Calculations on diffusion of the Si self-interstitial along the Σ5 (310)[001] symmetric tilt grain boundary in fluorite CoSi2 with RPBE (remark: not checked against measurements; the defect's lowest form includes an antisite, and might come apart; a path might leave an antisite behind) yield a migration barrier along [001] of 1.21 eV.
Calculations on tantalum diffusion by exchange with a vacancy in AlOs [Pm-3m] (starting from Ta on Os's site and a vacancy of Os, whose lowest pair has Ta moved to Al's site) with RPBE on r2SCAN geometries (remark: not checked against measurements; an upper bound; activation energies built on it missed their lab check) yield a migration barrier in all three dimensions of 3.36 eV and a maximum saddle-point energy of the dopant-moving jumps, with the lowest dopant–vacancy pair as zero of 2.23 eV.